ordered RbBr0.5Cl2.5(100) [P2_1/m] | r²SCAN+rVV10 | surface energy per unit area 0.22 J m-2
AlSnPO6 [P312] | a fit to the RPA's screening (on r²SCAN's bands) | reciprocal screening length 1.52 Å⁻¹
Na2Au2Zn [I4/mmm] | DFT (r2SCAN) | mean atomic volume 24.5 Å^3/atom
Ti3MoC4 [R-3m] | DFT (r2SCAN) | shear modulus μ 207 GPa | modulus of elasticity in tension 502 GPa
Na2Mg2Al(PO4)3 [C2] | DFT (r2SCAN) | bulk modulus 36 GPa
Zr7Hg [Fm-3m] | DFT (r2SCAN) | ΔHf 0.02 eV atom⁻¹
Y2BeO4 [Pnma] | hybrid DFT (HSE06) | calculated band gap 5.76 eV
VN [R3m] | DFT (r2SCAN) | ΔHf -1.33 eV atom⁻¹ [measured: VN (B1, Fm-3m): formation enthalpy -217.3 kJ/mol]
VSO4 [Cmcm] | hybrid DFT (HSE06) | calculated band gap 4.44 eV
Sb2OSe2 [C2/m] | perturbation theory (r²SCAN) | optical dielectric constant (AMSET input) 10.0
MgBeBN [P-3m1] | DFT (r2SCAN) | calculated density 2.89 g cm⁻³ | energy relative to the most stable decomposition products 45 meV per atom | atomisation energy per atom 4.90 eV atom⁻¹ | density of states at the Fermi energy 0.09 per eV per atom
AlV3O6F2 [Cm] | r²SCAN+U (remark: the magnetic order is undecided) | magnetic moment per atom 0.33 μ_B/atom
Be3As2 [P42/nmc] | DFT (r2SCAN) | shear modulus μ 65 GPa | modulus of elasticity in tension 154 GPa
HgNi3O2(TeO3)2 [R-3m] | r²SCAN+U | mean atomic volume 13.3 Å^3/atom
Ba3GaN3 [P6_3/m], temperature: 900, bands: hse06, carriers: electrons, doping: 19 | strained cells' levels (r²SCAN, without spin-orbit coupling) | electron deformation potential 1.2 eV
Zr2Ti2Nb5Pb [P4/mmm] | DFT (PBEsol) | shear modulus μ 28 GPa | modulus of elasticity in tension 80 GPa